Calculated properties

Q: What does r²SCAN+rVV10 give for tetragonal-phase (P4mm) PbTiO3(001) with SrO-terminated SrRuO3(001) top and bottom contacts shorted together (17 cation planes thick, ending in TiO2, at -1% biaxial strain, cubic perovskite SrRuO3 strained to fit the film, abrupt single-domain model, at the interface that the polarization points away from) (remark: not checked against measurements)?
A: The surface density of contacts between the film's Ti and the electrode's Sr is 27.1 per nm², the length of the shortest contact between titanium in the film and strontium in the electrode is 3.36 Å, the ⟨d⟩ of Ti(film)–Sr(electrode) contacts is 3.36 Å, the surface density of contacts between the film's Pb and the electrode's Sr is 6.8 per nm², the length of the shortest contact between lead in the film and strontium in the electrode is 4.05 Å and the ⟨d⟩ of Pb(film)–Sr(electrode) contacts is 4.05 Å.